Computed values

bulk solid ZnCl2 (Pna21), etch reaction ZnCl2(s) + CH4(g) → ZnCl(CH3)(g) + HCl(g) by HSE06-D3(BJ)//r2SCAN+rVV10 (remark: only r2SCAN+rVV10 has a lab check's verdict) => energy change of the overall reaction per etched atom 2.98 eV
low-density a-InGaZnO4 (ρ = 5.24 g/cm³), In atom (bonded to 5 O and 1 H; to 6 O without the defect; 2.14 Å from the defect) at an O vacancy holding two H (charge 0; as two H on metals; the missing O was bonded to 2 In and 2 Zn; nearest metals In at 1.9 Å, In at 2.2 Å, Zn at 2.3 Å, Zn at 2.3 Å and Ga at 3.4 Å) by LAK on r2SCAN geometries (remark: such values missed their lab check, which had only other elements; a learned potential made the glass) => ¹¹⁵In NQCC (C_Q) -240 MHz
a free-standing (010) film of 8 cation layers cut from polar orthorhombic (Pca21) HfO2, polar axis c, with 2 H2O taken up on each face per 26 Å² cell by r2SCAN+rVV10 (remark: not checked against measurements; sensitive to the arrangement of H; the k-mesh can miss a band edge) => electron affinity from the bulk CBM, averaged over both surfaces 2.25 eV
the gas-phase reaction TaCl5 → TaCl4 + Cl by a collision-limit estimate on ωB97M(2)//PBE0-D3(BJ) with Lindemann falloff (remark: not checked against measurements) => lg(k_upper / s⁻¹) at 300 °C, 100 Pa of N2 -14.5
α-cristobalite SiO2(101) surface with a single-silanol density of 4.9 nm⁻², bis(ethylcyclopentadienyl)ruthenium adsorbed on a full inhibitor layer of (dimethylamino)trimethylsilane (bound by SiMe3(NMe2) + H* → SiC3H9* + C2H7N; 2.5 per nm²), less one molecule per cell,, lateral cell area: 1.63 nm² by transition-state theory on r2SCAN+rVV10 (remark: not checked against measurements; with estimated vibrations) => Arrhenius activation energy for molecular desorption (250 °C) 0.74 eV, log10 of the pre-exponential factor for molecular desorption in s⁻¹ at 250 °C 18.2, log10(k_des/s⁻¹) for molecular desorption at 150 °C 9.4, log10(k_des/s⁻¹) for molecular desorption at 250 °C 11.1, log10(k_des/s⁻¹) for molecular desorption at 350 °C 12.3
MoO2I2(ads) on B-precovered Mo(110) with an B areal density of 23.2 × 10^14 cm⁻², simulation cell of 1.12 nm² in the surface plane by rev-vdW-DF2 (remark: this method missed its lab check on clean surfaces) => adsorption energy E_ads (negative = bound) -1.60 eV
reactant complex of the gas-phase oxidative addition Rh(acac) + CH3OH → RhH(CH3O)(acac), triplet; acac: acetylacetonate by ωB97X-D3(BJ) => Hirshfeld charge of the first reactant fragment -0.13 e, net spin population on the first reactant fragment 1.98
the reaction CuCl* → Cu* + Cl* on Al-terminated θ-CuAl2(001) precovered with 4.1 CH3 per nm², 1.46 nm² cell by harmonic transition-state theory on RPBE//rev-vdW-DF2 (remark: the surface itself rearranges; no saddle, as the path falls straight to the products) => common logarithm of the reaction probability per surface collision from the gas phase at 300 °C, layer blocking not included 0.0
titanium disilicide (Cmcm, #63), point defect P(i) by r2SCAN (remark: not checked against measurements; a host atom left its site as it relaxed) => relative formation energy of P (most stable site = 0) under extreme Ti-rich conditions, at which a native defect forms at no energy cost 5.90 eV, relative formation energy of P (most stable site = 0) under extreme Si-rich conditions, at which a native defect forms at no energy cost 4.69 eV, formation energy relative to the most stable P site, at the midpoint of the chemical potential range 5.29 eV
amorphous GaZnO_x (Ga/Zn = 1/5), Zn atom (bonded to 4 O; 3.11 Å from the defect) at interstitial H (charge -1; as H on metal; nearest metals Ga at 1.6 Å, Zn at 2.0 Å, Zn at 2.8 Å, Zn at 2.9 Å and Zn at 3.1 Å) by LAK on r2SCAN geometries (remark: such values missed their lab check; a learned potential made the glass; usually not the lowest form at this charge; includes a lasting rearrangement of the glass) => ⁶⁷Zn quadrupolar coupling constant C_Q 31.0 MHz
gas-phase reaction Al(CH3CH(CH3)O)(CH3)2 + SiF(OH)(OSiH3)2 → Al(OSiF(OSiH3)2)(CH3)2 + CH3CH(CH3)OH, second reactant: a molecular model of a silanol beside a fluoride; surface modeled: silica by ωB97X-D3(BJ) => first reactant's reacting Al–O bond length 1.70 Å, Mayer bond order of the reacting Al-O bond in the first reactant 1.14, Hirshfeld atomic charge on aluminum in reactant 1 0.61 e, r(H-O) for the reacting bond of reactant 2 0.96 Å, Mayer bond index for the H-O bond that reacts in the second reactant 0.93
amorphous In-Ga-Zn oxide (In:Ga:Zn = 10:1:1), O atom (bonded to 2 In, 1 Ga and 1 Zn at 1.89 to 2.26 Å), defect-free, quenched sample 2 by r2SCAN (remark: such values missed their lab check; a learned potential made the glass) => NQCC C_Q for ¹⁷O 2.25 MHz, asymmetry parameter of the nuclear quadrupole interaction 0.54
amorphous Ta2O5 with 4.7 OH/nm², reaction [C2H5O]* + Ru(EtCp)2 → EtCp* + [C2H5O]Ru(EtCp) (Ru(EtCp)2 = bis(ethylcyclopentadienyl)ruthenium) at a full inhibitor layer of ethanol (bound by EtOH + OH* → C2H5O* + H2O; 4.7 per nm²), lateral cell area: 1.27 nm² by HSE06-D3(BJ)//r2SCAN+rVV10 (remark: not checked against measurements; one patch of a glass that a learned potential made; the separated products may be too high; the slab has a lower form) => ΔE_rxn (separated reactants → separated products) 2.68 eV
reaction MnF2(g) + e⁻ → MnF⁻(g) + F(g) by ωB97M-V//ωB97X-D3(BJ) (remark: not checked against measurements) => 0 K thermochemical threshold energy 4.25 eV
a free-standing (100) film of 6 cation layers cut from monoclinic (P21/c) Hf0.5Zr0.5O2, Hf and Zr in alternate planes, 2×1 cell, bare by r2SCAN+rVV10 (remark: not checked against measurements) => surface stress along the 10.42 Å cell edge (tensile positive) 0.75 N/m, τ_⊥ (surface stress normal to the 10.42 Å cell edge, tension positive) -0.53 N/m, unsigned shear surface stress along the cell's 10.42 Å side 0.00 N/m
gaseous CuCp(OH2), name: aqua(cyclopentadienyl)copper by ωB97M-V//ωB97X-D3(BJ) => positive-ion energy change on relaxing from the neutral's geometry (ion undergoes rearrangement) -0.15 eV, energy change of the anion on relaxation from the neutral geometry (anion consists of weakly bound fragments) -0.06 eV
CsCl-type RuAl with a Σ33 (441)[1-10] symmetric tilt grain boundary by r2SCAN => r_void,max (void center to nearest nucleus) 2.17 Å
Ga2O3(010) (β phase, bare surface), reaction GaCl3(CO)* + CO(g) → GaCl3(CO)2* at a top Ga atom (originally bonded to 3 O), lateral cell area of 1.37 nm² by HSE06-D3(BJ)//r2SCAN+rVV10 (remark: not checked against measurements; a state may be metastable; the surface is metastable, as it has a lower form) => reaction energy of the ligand's uptake -0.46 eV
polar orthorhombic (Pca21) ZrO2 with Y on 6.25% of the cation sites and Nb on 6.25% of the cation sites, film orientation (001), +2% biaxial strain, Zr28Y2Nb2O64 simulation cell, one quasi-random structure by r2SCAN+rVV10 => density ρ 5.839 g/cc, effective frequency of the polar phonons 277 cm-1
reaction Ru(CH2CHCHCH2)(PhEt)* + O* → Ru(cyclo[C(CH2CH2)CHCHCHCHCH])(CH2CHCHCH2)* + OH* on Ru(10-15), PhEt: ethylbenzene by harmonic transition-state theory on r2SCAN+rVV10//rev-vdW-DF2 (remark: the same calculation in rev-vdW-DF2 missed its lab check on barriers; only an estimate, as no saddle converged; further bonds break past the saddle) => lg(k_f/s⁻¹) at 200 °C, site-normalised, unit coverages -5.2, lg(k_f/s⁻¹) at 300 °C, site-normalised, unit coverages -2.2, lg(k_f/s⁻¹) at 400 °C, site-normalised, unit coverages 0.0
amorphous In-Ga-Zn oxide (In:Ga:Zn = 1:4:1), O atom (bonded to 3 Ga; 2.50 Å from the defect) at an O vacancy holding one H (charge -1; as H on metal; the missing O was bonded to 1 In and 2 Ga; nearest metals Ga at 1.7 Å, In at 1.8 Å, Ga at 2.3 Å, Ga at 3.2 Å and Ga at 3.3 Å) by r2SCAN (remark: such values missed their lab check; a learned potential made the glass; metals trap two of the electrons, and in HSE06 such forms are almost never as stable as charge +1) => NQCC C_Q for ¹⁷O 5.85 MHz, asymmetry parameter of the nuclear quadrupole interaction 0.84
the aqueous cleavage of the Si-Si bond of Si(OH)3-SiH3 (a cluster model of silicon) by water (helped by F⁻), 3 further explicit waters, etchant at 1 mol/L, associative path by ωB97M-V/SMD//B3LYP-D4 (remark: this method missed its lab check) => ΔG of the product complex vs. separated reactants (25 °C) -105.9 kJ/mol
Ag self-diffusion along the Σ11 (113)[1-10] symmetric tilt grain boundary in fcc Ag by r2SCAN (remark: this method missed its lab check) => activation energy for diffusion along [1-10] (including any defect formation energy) 0.96 eV, activation energy for diffusion along [33-2] (including any defect formation energy) 1.33 eV
bare WC(0001), ending in W, reaction MoOCl4 → MoOCl3* + Cl*, 0.88 nm² surface unit cell, gas-phase pressure of 10 Pa by transition-state theory on optB88-vdW//r2SCAN+rVV10 (remark: r2SCAN+rVV10 missed its lab check on sticking probabilities; an upper limit; no saddle was found) => base-10 logarithm of the per-site net rate in s⁻¹ at 150 °C, assuming no competing reactions 4.2, base-10 logarithm of the per-site net rate in s⁻¹ at 250 °C, assuming no competing reactions 4.2, base-10 logarithm of the per-site net rate in s⁻¹ at 350 °C, assuming no competing reactions 4.1, base-10 logarithm of the per-site net rate in s⁻¹ at 450 °C, assuming no competing reactions 4.1
aqueous cleavage of the Si-O bond of Si(OH)-O at a corner of the prism Si6O9, on the edge between its two triangles, whose other corners bear H (a cluster model of SiO2) by HF2⁻, explicit solvation by 3 further H2O, 1 mol dm⁻³ etchant, by an associative mechanism by r2SCAN-D4/SMD//B3LYP-D4 (remark: this method missed its lab check; in ωB97M-V/SMD it lies below a neighboring minimum, so is no barrier from that side) => ΔG(TS3, Si–O cleavage + H transfer) vs. separated reactants at 25 °C 29.3 kJ/mol
Σ9 (552)/(-1-12) [1-10] asymmetric tilt boundary in an fcc copper bicrystal by r2SCAN (remark: may depend on the cell's size) => minimum Cu–Cu separation 2.35 Å
substitutional Sc on the Al site at the 180° domain wall lying in the (10-10) plane of wurtzite AlN, defect of charge 0 at the zigzag IDB*, one per 94 Å² of wall, crystal biaxially strained by +4% in the basal plane by PBEsol on r2SCAN+rVV10 geometries (remark: not checked against measurements) => domain-wall binding energy of the defect (positive = bound) 0.161 eV, magnitude of the defect energy difference between the two domains 0.000 eV
ZrO2 in the tetragonal P42/nmc structure with Sm replacing 18.8% of the cations, charge-balanced by vacancies on 4.69% of the O sites, fully relaxed Zr26Sm6O61 supercell, one special quasi-random structure by HSE06 on r2SCAN+rVV10 geometries (remark: the same calculation in r2SCAN+rVV10 missed its lab check; the polar phase is strongly distorted; the tetragonal cell is distorted, and is tetragonal only on average; nearer to cubic than to tetragonal) => E − E_Pca2_1 -48.1 meV per formula unit
loss of a C atom from CNH2* to the Ni/Si-terminated NiSi(111) surface, leaving NH2* + C* by harmonic transition-state theory on RPBE//rev-vdW-DF2 => log₁₀ of the forward rate constant k_f (s⁻¹) at 200 °C 6.0, log₁₀ of the forward rate constant k_f (s⁻¹) at 300 °C 7.4, log₁₀ of the forward rate constant k_f (s⁻¹) at 400 °C 8.4
organosilicate glass (SiCOH) with CH2 as a quarter of its bridges (modelled as Si32C16O48H32), one CO molecule, at one cell's bottleneck, in a ring of 7 Si, 1 C and 6 O atoms, centred 2.02 Å from the nearest atom of the undisturbed glass, closest contact O to H 2.13 Å, at the transition state by r2SCAN+rVV10 (remark: the glass is a bond-switching model) => QTAIM charge of the molecule -0.03 e, intramolecular bond distance 1.136 Å, maximum displacement d_max of any glass atom 1.20 Å, glass deformation energy E_def 0.53 eV
hexagonal gallium(III) nitride, point defect Cr(Ga), charge +1, spin 1, about C3v symmetry, nucleus: Cr with 4 N at 1.87 to 1.88 Å, part of the defect and with the most spin by DD-PBE0 on HSE06 geometries (remark: not checked against measurements) => ⁵³Cr quadrupolar coupling constant C_Q -0.89 MHz
alpha-aluminum oxide (R-3c, #167), point defect Ce(Al), in the q = +1 charge state by HSE06 => minimum principal value of the onsite force-constant tensor Φ_ii of the cerium atom 16.9 eV/Å², on-site force constant of Ce along the intermediate principal axis 36.3 eV/Å², on-site force constant of Ce along the stiffest direction 36.3 eV/Å²